Calculated properties

a-InGaZnO4 at a low density of 4.75 g/cm³, O atom (bonded to 1 In and 2 Zn; 2.90 Å from the defect) at an O vacancy holding one H (charge -1; as H on metal; the missing O was bonded to 1 Ga and 3 Zn; nearest metals Ga at 1.7 Å, Zn at 1.8 Å, Zn at 2.1 Å, Ga at 3.7 Å and In at 3.7 Å)
functional: DFT (r2SCAN)
remark: such values missed their lab check; a learned potential made the glass; it may ionize in a larger cell; metals trap two of the electrons, and in HSE06 such forms are almost never as stable as charge +1
¹⁷O quadrupole coupling constant (C_Q): 4.90 MHz
EFG asymmetry parameter η: 0.69